formula & symmetry & functional & remark & magnetic moment [μB/atom] \\
\hline
AuGeN & P63cm & DFT-r2SCAN & - & 0.00 \\
CuCd3(O2)4 & P-1 & r²SCAN+U & - & 0.00 \\
Li2BaCl4 & I422 & r²SCAN0 & - & 0.00 \\
S5 Zn3 Zr1 & Pmma, no. 51 & DFT-r2SCAN & - & 0.00 \\
Ir1 Mg1 O6 Sr3 & R-3c, no. 167 & DFT-r2SCAN & the magnetic order is undecided & 0.09 \\
Mg2Al2O5 & Cmcm & DFT-r2SCAN & - & 0.00 \\
Ba1 O6 Pd1 Sc2 & Cmcm, no. 63 & r²SCAN+rVV10 & - & 0.00 \\
Hf1 Mn2 Se4 & Cmmm, no. 65 & r²SCAN+rVV10 & - & 0.00 \\
Bi5 O9 Sr1 & P1, no. 1 & r²SCAN+rVV10 & the magnetic order is undecided & 0.00 \\
Al2 Ge1 & P21/m, no. 11 & DFT-r2SCAN & - & 0.00 \\
Si3 Sr3 Y2 & Pc, no. 7 & DFT-r2SCAN & the magnetic order is undecided & 0.06 \\
Fe2 O5 Ru1 & P-3c1, no. 165 & r²SCAN+U & - & 0.00 \\
Al4 Cr4 Nb1 V3 & P-3m1, no. 164 & DFT-PBEsol & - & 0.34 \\
Cu2 Mo1 O5 & C2/m, no. 12 & DFT-r2SCAN & - & 0.00 \\
Cu2 Ni2 Pd1 & I4/mmm, no. 139 & DFT-r2SCAN & the magnetic order is undecided & 0.00 \\
Al1 B1 F4 S1 & Fmmm, no. 69 & r²SCAN+rVV10 & - & 0.00 \\
Ga2 Pd1 Se4 & P42/mnm, no. 136 & r²SCAN+rVV10 & - & 0.00 \\
Ba2 S5 Y2 & P21/m, no. 11 & DFT-HSE06 & - & 0.00 \\
N3 Ti1 W1 & P2/m, no. 10 & DFT-r2SCAN & - & 0.00 \\
Al3 Se6 Y1 & P21/m, no. 11 & r²SCAN+rVV10 & - & 0.00 \\
Ge1 Ni1 O5 Pt1 & P21/c, no. 14 & r²SCAN+U & the magnetic order is undecided & 0.25 \\
Cu1 H1 K2 Mn2 S4 & Aem2, no. 39 & DFT-r2SCAN & - & 0.00 \\
Ba3 O12 Sr1 V2 W2 & R-3, no. 148 & r²SCANh & - & 0.00 \\
Bi2 Hf2 Si3 & Pm, no. 6 & r²SCAN+rVV10 & - & 0.00 \\
Mg5 O6 V1 & R-3m, no. 166 & DFT-r2SCAN & - & 0.00 \\
Ba1 Cu1 O3 Y1 & C2/m, no. 12 & DFT-r2SCAN & - & 0.00 \\
Li7 O9 Zr2 & Cm, no. 8 & r²SCAN+rVV10 & - & 0.00 \\
Hf1 La1 Nb1 O5 & Pbca, no. 61 & r²SCAN+rVV10 & - & 0.00 \\
O1 Pb3 Zr5 & P63/mcm, no. 193 & DFT-r2SCAN & - & 0.00 \\
Ni1 O2 & Pnnm, no. 58 & DFT-r2SCAN & - & 0.00 \\
Mg2Sn3O8 & P63mc & DFT-r2SCAN & - & 0.00 \\
Nb1 O2 Sr1 & Immm, no. 71 & DFT-r2SCAN & - & 0.00 \\